Simulation summary

With AM05, we obtain for Pd-site Fe ($\mathrm{Fe_{Pd}}$) in LiPd$_{2}$Sn (Fm$\bar{3}$m) (1 out of 16) (remark: doubtful: it includes the strain energy of another functional's geometry) a substitution energy of 1.77 eV. Calculations on Sc-site Ca ($\mathrm{Ca_{Sc}}$) in GaN$_{3}$ScY (P3m1) (1 out of 4) with LDA (remark: doubtful: it includes the strain energy of another functional's geometry) yield a substitution energy of 3.13 eV. With LAK, we obtain for Au-site Pt ($\mathrm{Pt_{Au}}$) (site 2 of 2) in AuCl$_{4}$K (P2$_{1}$/c) (1 out of 4) (remark: doubtful: it includes the strain energy of another functional's geometry) a substitution energy of -0.06 eV. Calculations on Ba substituting for K (19-fold site) in K2Ag8Te3Se3 (Pmm2) (1 in 4) with PBEsol yield a substitution energy of -1.99 eV. With LDA, we obtain for Hf substituting for Nb in TaNbC2 (R-3m) (1 in 7) a substitution energy of -1.00 eV. With vdW-DF-cx, we obtain for Cu-site Mg ($\mathrm{Mg_{Cu}}$) in Cd$_{2}$CuGaS$_{4}$ (I$\bar{4}$2m) (1 out of 5) (remark: doubtful: it includes the strain energy of another functional's geometry) a substitution energy of -1.08 eV. Calculations on Ru-site Ag ($\mathrm{Ag_{Ru}}$) in BCd$_{2}$LaRu$_{2}$ (P4/mmm) (1 out of 8) with r2SCAN yield a substitution energy of 0.38 eV. Calculations on Te-site I ($\mathrm{I_{Te}}$) (site 2 of 5) in In$_{7}$Te$_{10}$ (R32) (1 out of 20) with PBE+D3 (remark: doubtful: it includes the strain energy of another functional's geometry) yield a substitution energy of -0.35 eV. Calculations on Se-site As ($\mathrm{As_{Se}}$) (site 2 of 3) in Hf$_{2}$Se$_{3}$Te (P3m1) (1 out of 12) with vdW-DF2 (remark: doubtful: it includes the strain energy of another functional's geometry) yield a substitution energy of 2.00 eV. With PBE, we obtain for W-site Sb ($\mathrm{Sb_{W}}$) in MoSe$_{2}$Te$_{2}$W (P3m1) (1-in-4 doping, with +2.25% equibiaxial strain parallel to (0001)) (remark: doubtful: it includes the strain energy of another functional's geometry) a substitution energy of 3.45 eV. With PBE, we obtain for Si substituting for Al (site 2 of 3) in GaAlN2 (Cm) (1 in 9) (remark: doubtful: it includes the strain energy of another functional's geometry) a substitution energy of 2.49 eV. Calculations on Se-site Sb ($\mathrm{Sb_{Se}}$) (site 1 of 2) in β-NaFeO2-type GaLiSe$_{2}$ (1 out of 16) with PBEsol+D3(BJ) (remark: doubtful: it includes the strain energy of another functional's geometry) yield a substitution energy of 2.49 eV.